Computed values

Crystal  Case  Theory  QTAIM atomic charge of O in the ground state [e]  Bader charge difference Δq of O (defective minus pristine crystal) [e]
alpha-quartz SiO2  vacancy on the silicon sublattice adjacent to hafnium incorporated on the silicon sublattice, charge 0, atom: O with 2 O at 1.44 to 1.48 Å and 1 Hf at 2.44 Å, part of the defect  r²SCAN  -0.14  1.48